* HfAuGa in P-6m2, No. 187: DFT (PBE) shear modulus G 50 GPa, E 133 GPa
* LaNiC2 in Cc: r2SCAN meta-GGA shear modulus G 74 GPa, E 188 GPa
* Y3CoIr2Sn3 in P-62m, No. 189: r2SCAN meta-GGA shear modulus G 46 GPa, E 123 GPa
* GdPt2Sn in P63/mmc, No. 194: r2SCAN+rVV10 shear modulus G 54 GPa, E 144 GPa
* GaPO4 in C2221, No. 20: DFT (PBE) shear modulus G 24 GPa, E 51 GPa
* CuCo2O4 in I41/amd, No. 141: r2SCAN meta-GGA shear modulus G 87 GPa, E 230 GPa
* LaAl2Si2 in P-3m1, No. 164: DFT (PBE) shear modulus G 39 GPa, E 99 GPa
* CrB-type WB: DFT (PBE) shear modulus G 189 GPa, E 480 GPa; vs experiment: Young's modulus = 608 GPa (β, orthorhombic Bf CrB-type)
* K2V(BO3)2 in R-3m, No. 166: r2SCAN+rVV10 shear modulus G 42 GPa, E 111 GPa
* V4GaC3 in P63/mmc, No. 194: r2SCAN meta-GGA shear modulus G 174 GPa, E 419 GPa
* CrNiSi in Cmcm: r2SCAN meta-GGA shear modulus G 115 GPa, E 282 GPa
* NiC6I2 in R-3m, No. 166: r2SCAN+rVV10 shear modulus G 43 GPa, E 107 GPa
* ReSbO6 in R-3: r2SCAN meta-GGA shear modulus G 93.2 GPa, E 195 GPa
* CdP8Te in P2, No. 3: r2SCAN+rVV10 shear modulus G 16 GPa, E 41 GPa
* GdNb3Mo2H4 in P4/mmm, No. 123: r2SCAN meta-GGA shear modulus G 58 GPa, E 157 GPa
* La3Ni2Si2B12 in I4/mmm, No. 139: r2SCAN meta-GGA shear modulus G 114.7 GPa, E 278 GPa